Simulation summary

When a (001)-oriented surface of Mn5Co6Si (space group Immm, #71) (11.9 Å thick film) is calculated with r²SCAN, the work function is 4.6 eV.
When V_Te^0 (next to 3 Hf) in a sheet of Hf2TiTe6 (27-atom supercell) is calculated with SOGGA, the work function is 4.6 eV.
When a (101)-oriented surface of Nb2Cu (space group I4/mcm, #140) (5.7 Å thick film) is calculated with HSE06, the work function is 4.0 eV.
When a (11-20)-oriented surface of Zr4GaSnC2 (space group P-6m2, #187) (6.6 Å thick film) is calculated with PBEsol, the work function is 3.1 eV.
When a (010)-oriented surface of Ba2AuSe (space group Pmmn, #59) (13.1 Å thick film) is calculated with HSEsol, the work function is 2.4 eV.
We ran PBEsol on Br substituting for S in a sheet of YSI (1 in 12) (remark: doubtful) and found that its work function is 4.0 eV.
When a (10-10)-oriented surface of nickel polonide (space group P63/mmc, #194) (14.4 Å thick film) is calculated with PBEsol, the work function is 4.3 eV.
When a (010)-oriented surface of MgPdGa (space group Pnma, #62) (6.3 Å thick film) is calculated with PBEsol, the work function is 4.2 eV.
When a (110)-oriented surface of TiVO4 (space group C2221, #20) (13.8 Å thick film) is calculated with WC, the work function is 5.0 eV.
When a (100)-oriented surface of YAu3Ga2 (space group C2/m, #12) (7.6 Å thick film) is calculated with HSE06, the work function is 4.5 eV.
When a (11-20)-oriented surface of MgSc4AgZn2 (space group R-3m, #166) (9.6 Å thick film) is calculated with r2SCAN+SOC, the work function is 3.9 eV.
We ran HSE06 on the (10-10) surface of SrMgAu2Ga2 (space group P-3m1) (15.4 Å film) and found that its work function is 4.3 eV.